[PBEsol (on a learned potential's structures, which DFT didn't relax again where its forces were small, with any size correction from that potential's own relaxations)] sodium cuprate(III) (C2/m), ion: Na, by: vacancy, directions: 1: migration barrier for vacancy-mediated Na diffusion = 0.04 eV
[r2SCAN+rVV10 (on a learned potential's structures, which DFT didn't relax again where its forces were small, with any size correction from that potential's own relaxations)] Na2CaCl4 (Pbam), ion: Na, by: vacancy, directions: 1: migration barrier for vacancy-mediated Na diffusion = 0.19 eV
[r2SCAN (on a learned potential's structures, which DFT didn't relax again where its forces were small, with any size correction from that potential's own relaxations)] NaTlO2 (R-3m): migration barrier for vacancy-mediated Na diffusion = 0.86 eV
[r2SCAN (on a learned potential's structures, which DFT didn't relax again where its forces were small, with any size correction from that potential's own relaxations)] sodium orthonitrate (R3c), ion: Na, by: vacancy, directions: 1: migration barrier for vacancy-mediated Na diffusion = 0.00 eV
[r2SCAN (on a learned potential's structures, which DFT didn't relax again where its forces were small, with any size correction from that potential's own relaxations)] Na2O (Fm-3m), ion: Na, by: vacancy, directions: 1: migration barrier for vacancy-mediated Na diffusion = 0.24 eV